First-principles data

When a gain peak (mostly the antisymmetric Ge-H stretch of GeH3 bonded to Ge) in the infrared difference spectrum (after less before, reacting groups only, field normal to the surface, 20 cm-1 line width) of the step GeH4(g) → GeH3* + H* (at the two atoms of one dimer (bare Ge and bare Ge)) on otherwise hydrogen-saturated 2×1 silicon (001) surface (2.4 nm² cell) is calculated with r²SCAN+rVV10 (remark: the product may have lower forms), the ν̃_harm is 2139 1/cm.